Simulation summary

r2SCAN+rVV10 gives a C atom (bonded to 3 F and C; one of 2 alike) of intact adsorbed hexafluoroacetylacetone (enol) on β-Si3N4 (0001) surface without adsorbates (areal coverage of 0.67 per square nanometer) (remark: the surface is metastable, as it has a lower form; at best metastable, as a reacted form is lower) a bond length C-F of 1.34 Å, a bond length C-C of 1.55 Å and a height above the adsorbate-free surface's top heavy atom of 2.1 Å.